DFT results

B₄MnMo₃(101) slab (space group #6) by r²SCAN -> surface energy 3.0 J/m²
InPt₇Si₂ (space group #139) by r²SCAN -> formation energy -0.7 eV per atom
Ba₂O₆TaY(001) slab (space group #87) by r²SCAN -> surface energy 1.1 J/m²
Hf4BN2 (space group R-3m), (0001) surface by r²SCAN (remark: on (0001), next to Hf) -> barrier to splitting adsorbed CO in r2SCAN 1.01 eV, transition-state energy for splitting CO in r2SCAN -2.63 eV, energy of CO's fragments side by side in r2SCAN -6.51 eV
Cu3AlSe4 (space group I-42m), (001) surface by r2SCAN+rVV10 -> work function 5.9 eV
Ti4C3N (space group R-3m) by r²SCAN -> volume 10 Å³ per atom
Ag₃Cl₄Cu (space group #31) by r²SCAN -> net magnetic moment 0.0 μB per atom
Ga₁₃Nb₅(191) slab (space group #65), slab: large by learned potential, on a structure that it relaxed and DFT didn't -> adsorption energy of F by a learned potential, on a structure that it relaxed and DFT didn't -1.249 eV
Cu₂O₄Sr (space group #88) by r²SCAN -> volume 12 Å³ per atom
C₃Cs₂O₉Sr₂(211) slab (space group #199) by r2SCAN+rVV10 (remark: perhaps lowered by a distortion) -> surface energy 0.7 J/m²
As₃Ca₂Pd₄(101̄0) slab (space group #189) by r²SCAN -> work function 3.6 eV
MgNi₄O₈ (space group #166) by r2SCAN+U -> lowest optical vibration at Γ 182 cm⁻¹
Na2ZnBr4 (space group Pnma) by r2SCANh -> formation energy -1.5 eV per atom
P₄Pa₃Pd₇ (space group #12) by r²SCAN -> volume 17 Å³ per atom
NdO₉P₃ (space group #20) by HSE (remark: 4f levels left out) -> calculated least direct gap 7.51 eV
BaIrK (space group #164) by r²SCAN -> largest atomic moment 0.48 μB, magnetisation 0.00 T, size of the spin polarisation at Fermi level 0.00 %, lead of parallel spins over the best other order -5 meV per magnetic atom